Computed values

| Compound | Symmetry | Case | Theory | Remark | Result |
|---|---|---|---|---|---|
| LiCdPS4 | I-4 | - | DFT-r2SCAN | - | orientationally averaged effective hole mass (harmonic average) 1.055 m_0 |
| wurtzite AlN | - | [11-20]–[1-100] shear strain: +2.25% | DFT-PBEsol | - | orientationally averaged effective hole mass (harmonic average) 0.681 m_0; strain energy Es 1.977 meV atom⁻¹; shearing stress (τ) 2.688 GPa |
| SnBr2I2 | C2/c | at 1.5 GPa | r²SCAN+D3(BJ) | doubtful | orientationally averaged effective hole mass (harmonic average) 1.558 m_0 |
| C54H58Sn2 | No. 2 | - | r²SCAN+D3(BJ) | doubtful | orientationally averaged effective hole mass (harmonic average) 1.842 m_0 |
| ordered Cd0.5Zn0.5Te | No. 115 | - | GLLB-SC | - | orientationally averaged effective hole mass (harmonic average) 0.205 m_0 |
| YHfNO2 | I212121 | at 5 GPa | DFT-PBEsol | - | orientationally averaged effective hole mass (harmonic average) 0.994 m_0 |
| AlGeLiO6Si | No. 3 | biaxially strained by +1% in the (010) plane, cell otherwise fixed | DFT-r2SCAN | - | orientationally averaged effective hole mass (harmonic average) 2.499 m_0; strain energy Es 1.987 meV atom⁻¹; avg. in-plane stress (+ = tension) 2.719 GPa |
| Cs2GeS4SnSr | No. 8 | - | DFT-PBEsol | - | orientationally averaged effective hole mass (harmonic average) 0.534 m_0 |